{"formula": "Mg₈Pt₄B", "sg": "#227", "xc": "r2SCAN", "average on-site force constant of Mg [N/m]": 79, "average on-site force constant of Pt [N/m]": 130, "average on-site force constant of B [N/m]": 153}